DFT results

Task: estimate the r2SCAN result for La8Cu2Au (C2/m, #12).
Answer: spectral reflectance R(λ) at 450 nm 63 %, spectral reflectance R(λ) at 550 nm 69 %, spectral reflectance R(λ) at 633 nm 68 % and spectral reflectance R(λ) at 650 nm 68 %

Task: estimate the r2SCAN result for LaPd4Se2 (P42/mnm).
Answer: spectral reflectance R(λ) at 450 nm 42 %, spectral reflectance R(λ) at 550 nm 48 %, spectral reflectance R(λ) at 633 nm 52 % and spectral reflectance R(λ) at 650 nm 53 %

Task: estimate the r2SCAN result for rhodium diselenide (Pnnm, #58).
Answer: spectral reflectance R(λ) at 450 nm 47 %, spectral reflectance R(λ) at 550 nm 43 %, spectral reflectance R(λ) at 633 nm 41 % and spectral reflectance R(λ) at 650 nm 39 %

Task: estimate the r²SCAN+rVV10 result for La2GaTe (P4/mmm, #123).
Answer: spectral reflectance R(λ) at 450 nm 29 %, spectral reflectance R(λ) at 550 nm 42 %, spectral reflectance R(λ) at 633 nm 40 % and spectral reflectance R(λ) at 650 nm 41 %

Q: What does r²SCAN+U give for BaScCr2O8 (P-3m1, #164)?
A: The spectral reflectance R(λ) at 450 nm is 18 %, the spectral reflectance R(λ) at 550 nm is 14 %, the spectral reflectance R(λ) at 633 nm is 13 % and the spectral reflectance R(λ) at 650 nm is 13 %.

Task: estimate the r2SCAN result for Mg2Pt9Ge (P4/mmm, #123).
Answer: spectral reflectance R(λ) at 450 nm 61 %, spectral reflectance R(λ) at 550 nm 66 %, spectral reflectance R(λ) at 633 nm 61 % and spectral reflectance R(λ) at 650 nm 61 %

Q: What does r2SCAN give for Y2Zn7Al (P-4m2, #115)?
A: The spectral reflectance R(λ) at 450 nm is 45 %, the spectral reflectance R(λ) at 550 nm is 49 %, the spectral reflectance R(λ) at 633 nm is 49 % and the spectral reflectance R(λ) at 650 nm is 51 %.

Q: What does r2SCAN give for titanium diarsenide (Pnma, #62)?
A: The spectral reflectance R(λ) at 450 nm is 56 %, the spectral reflectance R(λ) at 550 nm is 55 %, the spectral reflectance R(λ) at 633 nm is 54 % and the spectral reflectance R(λ) at 650 nm is 54 %.

Task: estimate the r2SCAN result for Hf4WZn3 (P4/mmm, #123).
Answer: spectral reflectance R(λ) at 450 nm 48 %, spectral reflectance R(λ) at 550 nm 51 %, spectral reflectance R(λ) at 633 nm 51 % and spectral reflectance R(λ) at 650 nm 51 %

Task: estimate the r2SCAN result for LaYPd3 (Cmcm, #63).
Answer: spectral reflectance R(λ) at 450 nm 50 %, spectral reflectance R(λ) at 550 nm 47 %, spectral reflectance R(λ) at 633 nm 44 % and spectral reflectance R(λ) at 650 nm 44 %

Q: What does r2SCAN give for Rh3SnBi2 (Cmcm, #63)?
A: The spectral reflectance R(λ) at 450 nm is 44 %, the spectral reflectance R(λ) at 550 nm is 51 %, the spectral reflectance R(λ) at 633 nm is 58 % and the spectral reflectance R(λ) at 650 nm is 59 %.

Q: What does r2SCAN give for Hf3Zn2Al4 (C2/m, #12)?
A: The spectral reflectance R(λ) at 450 nm is 47 %, the spectral reflectance R(λ) at 550 nm is 47 %, the spectral reflectance R(λ) at 633 nm is 49 % and the spectral reflectance R(λ) at 650 nm is 50 %.